DFT results

| Crystal | Theory | Remark | Result |
|---|---|---|---|
| amorphous 61.1SnO2–14.6In2O3–12.5Ga2O3–11.8Al2O3 (mol%) | r2SCAN+rVV10 | a learned potential made the glass | harmonic specific heat at 500 K 0.495 J/(g K); harmonic specific heat at 600 K 0.513 J/(g K) |
| a-Si63H19N18 (2.310 g/cc) | r2SCAN+rVV10 | a learned potential made the glass | harmonic specific heat at 100 K 0.268 J/(g K); harmonic specific heat at 150 K 0.437 J/(g K); harmonic specific heat at 200 K 0.578 J/(g K); harmonic specific heat at 250 K 0.690 J/(g K); harmonic specific heat at 300 K 0.777 J/(g K); harmonic specific heat at 400 K 0.898 J/(g K) |